DFT results

| Crystal | Case | Theory | Remark | Result |
|---|---|---|---|---|
| a-In2O3 | In atom (bonded to 6 O; 3.66 Å from the defect) at an O vacancy (charge +2; the missing O was bonded to 3 In; nearest metals In at 2.5 Å, In at 2.7 Å, In at 2.8 Å, In at 2.9 Å and In at 3.6 Å) | LAK on r2SCAN geometries | such values missed their lab check, which had only other elements; a learned potential made the glass | ¹¹⁵In NMR quadrupolar coupling parameter C_Q 129 MHz |
| a-In–Ga–Zn–O with cation ratio In:Ga:Zn = 2:1:2 | In atom (with a share of the trapped electrons; neighbours O at 2.08, 2.35, 2.35 and 2.48 Å; nearest metal In at 2.87 Å; 2.06 Å from the defect) at an O vacancy holding one H (charge -1; as H on metal; the missing O was bonded to 3 In; nearest metals In at 2.1 Å, In at 2.1 Å, In at 2.2 Å, Ga at 3.3 Å and In at 3.3 Å) | HSE06 on r2SCAN geometries | such values missed their lab check, which had only other elements; a learned potential made the glass; metals trap two of the electrons, and in HSE06 such forms are almost never as stable as charge +1 | ¹¹⁵In NMR quadrupolar coupling parameter C_Q -416 MHz; quadrupolar asymmetry 0.30 |
| amorphous In-Ga-Zn oxide (In:Ga:Zn = 2:2:1) | In atom (bonded to 6 O; 2.87 Å from the defect) at interstitial H (charge -1; as a hydroxyl; nearest metals Ga at 2.3 Å, In at 2.5 Å, In at 2.7 Å, In at 2.9 Å and Zn at 3.2 Å) | r2SCAN meta-GGA | such values missed their lab check, which had only other elements; a learned potential made the glass; metals trap two of the electrons, and in HSE06 such forms are almost never as stable as charge +1 | ¹¹⁵In NMR quadrupolar coupling parameter C_Q 152 MHz; quadrupolar asymmetry 0.70 |
| amorphous In-Ga-Zn oxide (In:Ga:Zn = 2:1:1) | In atom (bonded to 5 O; 3.82 Å from the defect) at an O vacancy holding one H (charge +1; as H on metal; the missing O was bonded to 3 In and 1 Zn; nearest metals Zn at 1.9 Å, In at 2.2 Å, In at 2.4 Å, In at 2.6 Å and In at 3.5 Å) | HSE06 on r2SCAN geometries | such values missed their lab check, which had only other elements; a learned potential made the glass | ¹¹⁵In NMR quadrupolar coupling parameter C_Q -191 MHz |
| a-InGaZnO4 | In atom (bonded to 6 O; 3.15 Å from the defect) at interstitial H (charge +1; as a hydroxyl; nearest metals Ga at 2.5 Å, In at 2.7 Å, In at 2.8 Å, Ga at 3.1 Å and In at 3.1 Å) | LAK on r2SCAN geometries | such values missed their lab check, which had only other elements; a learned potential made the glass | ¹¹⁵In NMR quadrupolar coupling parameter C_Q 141 MHz |
| a-In–Ga–Zn–O with cation ratio In:Ga:Zn = 4:1:1 | In atom (bonded to 5 O; 3.34 Å from the defect) at interstitial H (charge -1; as H on metal; nearest metals Zn at 1.7 Å, Ga at 1.7 Å, Zn at 2.3 Å, Zn at 2.7 Å and Ga at 3.1 Å) | HSE06 on r2SCAN geometries | such values missed their lab check, which had only other elements; a learned potential made the glass; usually not the lowest form at this charge | ¹¹⁵In NMR quadrupolar coupling parameter C_Q -221 MHz |
| amorphous In-Ga-Zn oxide (In:Ga:Zn = 10:1:1) | In atom (bonded to 4 O; 2.97 Å from the defect) at interstitial H (charge -1; as a hydroxyl; nearest metals Zn at 2.5 Å, In at 2.6 Å, In at 2.6 Å, In at 3.0 Å and In at 3.3 Å) | r2SCAN meta-GGA | such values missed their lab check, which had only other elements; a learned potential made the glass; it may ionize in a larger cell; metals trap two of the electrons, and in HSE06 such forms are almost never as stable as charge +1 | ¹¹⁵In NMR quadrupolar coupling parameter C_Q -261 MHz; quadrupolar asymmetry 0.81 |
| amorphous indium zinc oxide with an atomic In:Zn ratio of 1:3 | In atom (bonded to 6 O; 3.66 Å from the defect) at an O vacancy (charge +2; the missing O was bonded to 4 Zn; nearest metals Zn at 2.4 Å, Zn at 2.5 Å, Zn at 2.6 Å, Zn at 2.6 Å and Zn at 3.3 Å) | r2SCAN meta-GGA | such values missed their lab check, which had only other elements; a learned potential made the glass; includes a lasting rearrangement of the glass | ¹¹⁵In NMR quadrupolar coupling parameter C_Q -228 MHz; quadrupolar asymmetry 0.57 |
| a-In–Ga–Zn–O with cation ratio In:Ga:Zn = 1:3:2 | In atom (bonded to 5 O; 2.71 Å from the defect) at an O vacancy holding one H (charge +1; as H on metal; the missing O was bonded to 1 In and 2 Ga; nearest metals Ga at 1.9 Å, Ga at 1.9 Å, In at 2.7 Å, Zn at 3.4 Å and In at 3.5 Å) | r2SCAN meta-GGA | such values missed their lab check, which had only other elements; a learned potential made the glass | ¹¹⁵In NMR quadrupolar coupling parameter C_Q 422 MHz; quadrupolar asymmetry 0.20 |
| a-In–Ga–Zn–O with cation ratio In:Ga:Zn = 5:1:3 | In atom (bonded to 5 O at 2.10 to 2.17 Å), quenched sample no. 4, free of defects | LAK on r2SCAN geometries | such values missed their lab check, which had only other elements; a learned potential made the glass | ¹¹⁵In NMR quadrupolar coupling parameter C_Q 229 MHz |
| amorphous In-Ga oxide (In:Ga = 1:1) | In atom (bonded to 5 O at 2.06 to 2.17 Å), defect-free, quenched sample 1 | r2SCAN with semicore states | such values missed their lab check, which had only other elements; a learned potential made the glass; the sign means little, as η is near 1 | ¹¹⁵In NMR quadrupolar coupling parameter C_Q 239 MHz |
| amorphous In-Zn oxide (In:Zn = 1:5) | In atom (bonded to 5 O; to 6 O without the defect; 2.51 Å from the defect) (the higher in coupling of 2 such) at an O vacancy (charge +2; the missing O was bonded to 3 In and 2 Zn; nearest metals In at 2.5 Å, In at 2.5 Å, Zn at 2.5 Å, In at 2.6 Å and Zn at 2.7 Å) | HSE06 on r2SCAN geometries | such values missed their lab check, which had only other elements; a learned potential made the glass | ¹¹⁵In NMR quadrupolar coupling parameter C_Q 192 MHz |
| a-In–Ga–Zn–O with cation ratio In:Ga:Zn = 3:1:1 | In atom (bonded to 6 O at 2.08 to 2.30 Å), quenched sample no. 3, free of defects | LAK on r2SCAN geometries | such values missed their lab check, which had only other elements; a learned potential made the glass | ¹¹⁵In NMR quadrupolar coupling parameter C_Q -187 MHz |
| amorphous In-Ga oxide (In:Ga = 3:1) | In atom (bonded to 6 O at 2.03 to 2.59 Å), defect-free, quenched sample 3 | LAK on r2SCAN geometries | such values missed their lab check, which had only other elements; a learned potential made the glass | ¹¹⁵In NMR quadrupolar coupling parameter C_Q -348 MHz |
| amorphous indium zinc oxide with an atomic In:Zn ratio of 2:1 | In atom (bonded to 5 O at 2.09 to 2.19 Å), quenched sample no. 1, free of defects | LAK on r2SCAN geometries | such values missed their lab check, which had only other elements; a learned potential made the glass; the sign means little, as η is near 1 | ¹¹⁵In NMR quadrupolar coupling parameter C_Q -241 MHz |
| amorphous In-Ga-Zn oxide (In:Ga:Zn = 4:2:3) | In atom (with a share of the trapped electrons; neighbours O at 2.15, 2.19 and 2.35 Å; H at 2.09 Å; nearest metal In at 2.75 Å; 1.44 Å from the defect) at an O vacancy holding one H (charge -1; as H on metal; the missing O was bonded to 3 In; nearest metals In at 1.4 Å, In at 2.1 Å, In at 2.3 Å, Zn at 2.9 Å and Zn at 3.3 Å) | r2SCAN meta-GGA | such values missed their lab check, which had only other elements; a learned potential made the glass; it may ionize in a larger cell; metals trap two of the electrons, and in HSE06 such forms are almost never as stable as charge +1 | ¹¹⁵In NMR quadrupolar coupling parameter C_Q 181 MHz; quadrupolar asymmetry 0.73 |